DFT results

Compound, Symmetry, Case, Functional, Lattice parameter a [Å], c [Å], Crystal density [g cm⁻³], Average nearest-neighbor distance ⟨dNN⟩ [Å], ⟨d⟩ from the In site to its 12 NNs [Å]
strontium indium silicide SrInSi2, P4/mmm, at 0.5 GPa, DFT (r2SCAN), 4.613, 4.253, 4.744, 3.137, 3.179